Computed values

crystal	space group	system	method	remark	result
reaction AlH2(iPr-amd)* → AlH(iPr-amd)* + H* on Cu(111)	-	iPr-amd: N,N'-diisopropylacetamidinate	RPBE//rev-vdW-DF2	this method puts whole depositions too far uphill	reaction energy (each species adsorbed separately) -0.18 eV
titanium–silver neutral-atom pair in isolation	-	lowest state found, impact parameter b = 0, vs. E$_{cm}$	scalar-relativistic ωB97M-V	not checked against measurements	distance of closest approach (at 1 eV) 2.012 Å; distance of closest approach (at 3 eV) 1.852 Å; distance of closest approach (at 10 eV) 1.590 Å; distance of closest approach (at 30 eV) 1.330 Å; distance of closest approach (at 100 eV) 1.052 Å; distance of closest approach (at 300 eV) 0.816 Å
pristine TiN(100)	-	bis(ethylcyclopentadienyl)ruthenium adsorbed on a full inhibitor layer of 3-hexyne (bound by hexyne → C6H9* + ½ H2; 2.8 per nm²), 1.78 nm² supercell	transition-state theory on r2SCAN+rVV10	not checked against measurements; its electronic state is in doubt; with estimated vibrations	Arrhenius activation energy of molecular desorption (250 °C) 0.65 eV; log10 of the prefactor of molecular desorption in s⁻¹ (250 °C) 18.2; log10 of the rate constant of molecular desorption in s⁻¹ (150 °C) 10.5; log10 of the rate constant of molecular desorption in s⁻¹ (250 °C) 12.0; log10 of the rate constant of molecular desorption in s⁻¹ (350 °C) 13.0
decomposition of adsorbed cyclic CH(O)CHCHCHCH to adsorbed cyclopentadienyl and adsorbed atomic oxygen on the (211) surface of iridium	-	-	rev-vdW-DF2	-	O-C distance in the transition state (breaking bond) 1.89 Å; magnitude of the transition state's imaginary frequency (rigid slab) 315 cm-1; net Bader charge on the adsorbate in the transition state -0.68 e; zero-point correction to the forward barrier -0.05 eV
La-doped zinc-blende Ga$_{0.75}$Sc$_{0.25}$N (12.5% of cations replaced)	-	zero stress, one Ga$_{30}$Sc$_{12}$La$_{6}$N$_{48}$ special quasirandom structure (SQS)	r²SCAN	not checked against measurements	energy relative to the wurtzite phase 55.1 meV per formula unit
N segregated at the Σ9 (221)[1$\bar{1}$0] symmetric tilt grain boundary in bcc Mo	-	solute concentration at the boundary of 1 atom/0.89 nm²	GGA-PBEsol	only its sign in r2SCAN was checked against measurements	Rice-Wang change in the work of separation per solute atom (negative if embrittling) (solute left where the cleavage finds it) 0.03 eV
nonpolar orthorhombic Pbcn Hf$_{0.5}$Zr$_{0.5}$O$_{2}$ co-doped with 6.25% Ga on the cation sublattice and 3.12% F on the anion sublattice	-	zero stress, one Hf$_{15}$Zr$_{15}$Ga$_{2}$O$_{62}$F$_{2}$ special quasirandom structure (SQS)	r2SCAN+rVV10	-	effective coordination number of O 2.9; mean bond length of O 2.075 Å; effective coordination number of F 2.9; mean bond length of F 2.219 Å
non-crystalline HfO$_{2}$ layer over a non-crystalline Al$_{2}$O$_{3}$ underlayer	-	Hf atom (bonded to 5 O at 1.95 to 2.26 Å; 2.1 Å from the defect's centre; 0.4 Å into the amorphous HfO2 from the interface) at an O vacancy (charge 0; 0.3 Å into the amorphous Al2O3 from the interface) in a stack	HSE06 ΔSCF	atoms' shifts narrowly missed their lab check; one small model of the interface; the frozen core made Hf's shifts 21% too large in test molecules	core-level Hf 4f binding-energy shift (relative to the mean line inside the amorphous HfO2 without the defect) -0.49 eV
CH$_{3}$CH* dissociation into CH$_{3}$* + CH* on the silicon-terminated (210) surface of HfSi (b < c < a setting)	-	-	harmonic transition-state theory on rev-vdW-DF2	this method missed its lab check on barriers	log10 of the forward rate constant in s⁻¹ (200 °C) -1.7; log10 of the forward rate constant in s⁻¹ (300 °C) 1.1; log10 of the forward rate constant in s⁻¹ (400 °C) 3.1; log10 of the backward rate constant in s⁻¹ (300 °C, per site at unit coverages) 5.1
supported Ni_4 cluster on a single layer of MoS$_{2}$	-	lowest-lying isomer found, unreacted with the support	HSE06+D3(BJ)//r2SCAN+rVV10	the same calculation in r2SCAN+rVV10 missed its lab check	binding energy per atom against free atoms (positive if bound) 2.50 eV; energy to split into adsorbed clusters of 2 and 2 atoms 0.24 eV
titanium disilicide (TiSi$_{2}$)	Fddd	V_Ti–N complex	r²SCAN	not checked against measurements	log10 of the vacancies per host atom needed to trap half of the N (100 °C) -10.1; log10 of the vacancies per host atom needed to trap half of the N (400 °C) -5.9; log10 of the vacancies per host atom needed to trap half of the N (800 °C) -4.0
β-Ga$_{2}$O$_{3}$ (C2/m) with 4.17% W occupancy of the Ga sublattice (N_W = 1.6×10²¹ cm⁻³)	-	periodic supercell, dopant charge state q = 0, site next to 6 O, undoped r2SCAN cell parameters, site point group m, SOC not included	LAK on r2SCAN geometries	the same calculation in HSE06 missed its lab check; dopant states pin the Fermi level, so the carrier count is an estimate	optical effective mass along a (undoped host with as many electrons in rigid bands) 0.306 m_e; optical effective mass along b (undoped host with as many electrons in rigid bands) 0.305 m_e; optical effective mass normal to a and b (undoped host with as many electrons in rigid bands) 0.297 m_e
zinc-blende gallium(III) arsenide	F$\bar{4}$3m	chromium incorporated on the gallium sublattice, M$_{tot}$ = 3 μ_B at q = 0, M$_{tot}$ = 4 μ_B at q = -1	r²SCAN	from an extrapolated curve; such barriers missed their lab check, and real ones can be far lower	classical capture barrier from the configuration-coordinate curves (electron capture at charge 0) 0.06 eV; classical capture barrier from the configuration-coordinate curves (hole capture at charge -1) 0.68 eV
YF$_{3}$(010) surface	-	reaction Y(hfac)2* + F* → Y vacancy + YF(hfac)2(g) at a top Y atom (originally bonded to 8 F), 1.66 nm² surface cell	RPBE//r2SCAN+rVV10	not checked against measurements; a state may be metastable	desorption energy of the etch product 0.39 eV
third intermediate in the aqueous cleavage of the Si-N bond of Si(NH2)3-N(CH3)SiH3 (a cluster model of SiCN) by H3PO4	-	3 further explicit waters, etchant at 1 mol/L, associative path; at this point: adduct	B3LYP-D4/C-PCM	-	Si-N distance (bond to the leaving group) 2.005 Å; Si-O distance (new bond) 1.681 Å; angle between the new bond and the bond to the leaving group 85 degrees
an isolated pair of neutral Ne and Ga atoms	-	lowest electronic state found, spin-unrestricted	scalar-relativistic r2SCAN	-	net number of unpaired spins (2.8 Å apart) 1
gaseous IrS3	-	name: iridium trisulfide	ωB97M-V//ωB97X-D3(BJ)	-	S 3p share of the extra electron's orbital in the relaxed anion 70 %; Ir 5d share of the extra electron's orbital in the relaxed anion 30 %; root-mean-square radius of the extra electron's orbital in the relaxed anion 1.8 Å
amorphous Ga2O3	-	O atom (neighbours Ga at 1.85 Å (which has 4 O), Ga at 1.89 Å (4 O), Ga at 2.05 Å (5 O); 3.57 Å from the defect) at an O vacancy (charge 0; the missing O was bonded to 2 Ga; nearest metals Ga at 1.3 Å, Ga at 1.6 Å, Ga at 3.0 Å, Ga at 3.5 Å and Ga at 3.7 Å)	r²SCAN	such values missed their lab check; a learned potential made the glass; includes a lasting rearrangement of the glass	quadrupole coupling C_Q of ¹⁷O 5.47 MHz; field-gradient asymmetry η 0.65
Σ39 (752)[-111] symmetric tilt grain boundary in diamond-cubic Si	-	-	r²SCAN	not checked against measurements	work of separation 2.72 J/m²
gas-phase reaction Co(triaz)2 → Co(triaz) + triaz	-	triaz: 1,3-diisopropyltriazenido	r2SCAN-D4//PBE0-D3(BJ)	not checked against measurements; a ground state's spin is unsure	bond dissociation enthalpy at 298 K 350.4 kJ/mol
wurtzite aluminum nitride	-	interstitial lithium atom, defect charge of +1	HSE	-	on-site force constant of Li (softest direction) 7.2 eV/Å²; on-site force constant of Li (intermediate direction) 10.7 eV/Å²; on-site force constant of Li (stiffest direction) 10.7 eV/Å²
atomically smooth, adsorbate-free OsAl(110) with the CsCl structure	-	(1×1) surface cell	PBEsol + Boltzmann transport	the same calculation in r2SCAN missed its lab check on pure metals; the bare face reconstructs in a wider cell	diffuseness 1 - p of electron scattering (share of drift momentum lost, 0 if specular) 0.519; added resistivity times thickness per surface of a thick film (averaged over current directions) 5.63 μΩ cm nm; added resistivity times thickness per surface of a thick film (current along [001]) 0.57 μΩ cm nm; added resistivity times thickness per surface of a thick film (current along [1-10]) 10.72 μΩ cm nm; diffuseness 1 - p of electron scattering (share of drift momentum lost, 0 if specular) (before relaxation) 0.503; added resistivity times thickness per surface of a thick film (if it were fully diffuse) 10.85 μΩ cm nm
Rh(acac)(CO)2 adsorbed on Si-terminated MnP-type RhSi(011) (axes b < a < c)	-	acac: acetylacetonate	r2SCAN+rVV10//rev-vdW-DF2	the same calculation in rev-vdW-DF2 missed its lab check	adsorption energy (negative if bound) -3.29 eV; formation energy (against Rh(s), CH4(g), H2O(g) and H2(g)) 7.69 eV
the reaction CHOH* → COH* + H* on Al/Ir-terminated IrAl(110)	-	-	r2SCAN+rVV10//rev-vdW-DF2	not checked against measurements	reaction energy (each species adsorbed separately) -0.33 eV
reaction Ta(N(CH3)2)(NH)* → Ta(HN(CH3)2)N* on N-terminated ε-TaN(10-11)	-	-	harmonic transition-state theory on RPBE//rev-vdW-DF2	-	log10 of the forward rate constant in s⁻¹ (200 °C) -0.1; log10 of the forward rate constant in s⁻¹ (300 °C) 2.4; log10 of the forward rate constant in s⁻¹ (400 °C) 4.1; log10 of the backward rate constant in s⁻¹ (300 °C) 3.7
aqueous [Cu(C$_{3}$H$_{3}$N$_{2}$)$_{2}$]⁻ ion	-	linear, singlet, ligand bound by 2 ring N; ligand, in any protonation state: imidazole	ωB97M-V/SMD//B3LYP-D4 with no outer waters	-	intrinsic atomic orbital charge on Cu 0.64 e; mean intrinsic atomic orbital charge per imidazole ligand -0.82 e
2H-WSe$_{2}$:Nb (P63/mmc, 12.5% W-site substitution, [Nb] = 2.0×10²¹ cm⁻³)	-	non-SOC calculation, bulk layered phase, ordered array of charge-neutral dopants, undoped lattice constants from r2SCAN+rVV10	LAK on r2SCAN+rVV10 geometries	not checked against measurements	shift of the valence band edge on doping (aligned at the host's cores) 0.186 eV; spectral weight kept by the valence band edge 95 %; share of the valence band edge on Nb 11 %; spin splitting of the valence band edge (minority minus majority) 0.038 eV; shift of the conduction band edge on doping (aligned at the host's cores) 0.090 eV; spectral weight kept by the conduction band edge 96 %
gas-phase dissociative electron attachment e⁻ + LaCl3(OMe2) → LaCl3⁻ + Me2O	-	-	ωB97M-V//ωB97X-D3(BJ)	not checked against measurements	thermochemical threshold energy at 0 K -0.14 eV
model 2 of the a-SiO$_{2}$/a-InGaZnO$_{4}$ interface with a nearby oxygen vacancy	-	2.3 Å into the amorphous InGaZnO4 from interface 1, total charge +1, reaction: H in the O vacancy → the vacancy + H on a nearby anion	HSE	one path at one site in one model; may include a change elsewhere in the stack; the products have a lower arrangement; the end differs between HSE06 and r2SCAN; not checked against measurements	reverse barrier 2.01 eV; reaction energy (final less initial state) -0.50 eV
silyl-transfer reaction RhCl(CO)$_{2}$ + Si$_{2}$H$_{6}$ → Rh(SiH$_{3}$)(CO)$_{2}$ + SiH$_{3}$Cl in the gas phase	-	-	transition-state theory with Eckart tunneling on r2SCAN-D4//ωB97X-D3(BJ)	not checked against measurements; in ωB97M-V at 300 °C it's limited by collisions, so only an upper bound; overstated, as the saddle lies below the reactants	log10 of the rate constant in cm³ molecule⁻¹ s⁻¹ (100 °C, high-pressure limit) -9.5; log10 of the rate constant in cm³ molecule⁻¹ s⁻¹ (200 °C, high-pressure limit) -9.4; log10 of the rate constant in cm³ molecule⁻¹ s⁻¹ (300 °C, high-pressure limit) -9.4; log10 of the rate constant in cm³ molecule⁻¹ s⁻¹ (400 °C, high-pressure limit) -9.4
amorphous In2O3	-	O atom (bonded to 3 In; 2.76 Å from the defect) at interstitial H (charge +1; as a hydroxyl; nearest metals In at 2.6 Å, In at 2.7 Å, In at 2.8 Å, In at 2.9 Å and In at 3.1 Å)	r²SCAN	such values missed their lab check; a learned potential made the glass	quadrupole coupling C_Q of ¹⁷O 2.95 MHz; field-gradient asymmetry η 0.18
amorphous SiO2 with 4.1 OH per nm²	-	band of the bend of OH bonded to Si (mixed with the antisymmetric Si-O stretch of O bonded to two Si; the 2nd highest in wavenumber of 3 such; one mode per cell) at the reacting site before the step O-H* + O-SiMe2(NMe2)* → (O)2SiMe2* + HNMe2 (earlier: SiMe2(NMe2)2 binds at O-H and loses NMe2 as HNMe2), 1.5 nm² cell	rev-vdW-DF2	such values missed their lab check in r2SCAN+rVV10; one small patch, and a learned potential made the glass	harmonic wavenumber 1104 cm-1